When RhZnSr2O6 (Fm-3m) is calculated with r²SCAN, the net moment is 0.00 μB/atom. We ran r²SCAN on AgCa2TeO6 (P1) and found that its net moment is 0.00 μB/atom. When Cr2CaP2 (I4/mmm) is calculated with r²SCAN, the net moment is 0.00 μB/atom. When hexagonal Mn3Ge (P63/mmc) is calculated with r²SCAN, the net moment is 0.66 μB/atom. When Mn3Ge (D0_22, I4/mmm) is measured, the saturation moment per atom is 0.23 μB (298 K, composition Mn3.4Ge). When PaGdRa2O6 (Fm-3m) is calculated with r²SCAN, the net moment is 0.70 μB/atom. When PtRuNiU (Pmmm) is calculated with r²SCAN, the net moment is 0.09 μB/atom. We ran r2SCAN+rVV10 on NpRhTlSe3 (Cmcm) and found that its net moment is 0.00 μB/atom. When Ni2Ca3Sr (C2/m) is calculated with r2SCAN+rVV10, the net moment is 0.00 μB/atom. We ran r2SCAN+U on PdCuTlF5 (Imma) and found that its net moment is 0.00 μB/atom. We ran r²SCAN on Pb2La6C (Fm-3m) and found that its net moment is 0.00 μB/atom. We ran r2SCAN+rVV10 on Na2CeUSe4 (P2/m) and found that its net moment is 0.00 μB/atom. We ran r2SCAN+rVV10 on CsCeTe2 (R-3m) and found that its net moment is 0.00 μB/atom.